Simulation summary

With DD-RSH-CAM, we obtain for GaAl7N8 (Cmmm) a computed electronic band gap of 5.65 eV.
Calculations on Ba2Hf3S8 (C2/m) with HSE06 hybrid DFT yield a computed electronic band gap of 2.61 eV.
With HSE12s, we obtain for orthorhombic SnGe4Si (Imm2) (P = 1.5 GPa) a computed electronic band gap of 0.67 eV.
Calculations on rutile SnO2 (strained +4.5% in shear between [001] and [110]) with HSEsol yield a computed electronic band gap of 2.65 eV. As measured, unstrained SnO2 (rutile, P42/mnm) has a band gap of 3.7 eV.
With LC-ωPBE, we obtain for trigonal Al3PSb2 (P3m1) a computed electronic band gap of 5.44 eV.
With r2SCAN meta-GGA, we obtain for tetragonal LiLuS2 (I4_1/amd) a computed electronic band gap of 2.37 eV.
Calculations on CaCl2 (P42/mnm) with DFT (PBEsol) yield a computed electronic band gap of 5.26 eV. When CaCl2 (Pnnm) is measured, the band gap is 10.5 eV (single crystal, XPS and quantum yield).
Calculations on tetragonal CdIn2S4 (I-42m) (strained +3% in shear between [001] and [100]) with r2SCAN+SOC yield a computed electronic band gap of 1.77 eV. Experimentally, unstrained CdIn2S4 (spinel, Fd-3m) has a band gap of 2.3 eV.
With PBEsol+SOC, we obtain for hexagonal NiCo2Sn2 (P-6m2) (remark: not the ground state) a computed electronic band gap of 0.00 eV.
Calculations on orthorhombic Au2GeSSe2 (Cmc2_1) with HSE06 hybrid DFT yield a computed electronic band gap of 1.76 eV.
Calculations on tetragonal MgF2 (initial structure: rutile) with HSE06 hybrid DFT yield a computed electronic band gap of 9.52 eV. In experiments on MgF2 (P42/mnm), the band gap is 12.0 eV.
Calculations on monoclinic CaNa2SiSTe3 (Cm) with DFT (PBEsol) yield a computed electronic band gap of 0.94 eV.